Simulation summary

Si(100)-(2×1), with one H on each dimer atom, carrying the product of MoO2Br2 → MoOBr2(H)* + O* (with what it took from the surface in brackets), reaction MoHOBr2* + H2 → MoH2OBr* + HBr, 1.18 nm² cell / r2SCAN+rVV10 / dTS(H–Br) of the bond formed in the reaction: 1.53 Å / dTS(Mo–H) of the bond formed in the reaction: 1.71 Å / interatomic H–H distance at the TS for a bond that breaks: 1.39 Å / Mo–Br separation at the saddle point for the bond that breaks: 2.94 Å / lower bound on the imaginary frequency of the transition state: 60 cm^-1 / zero-point energy correction to the transition-state energy relative to the separated reactants: 0.08 eV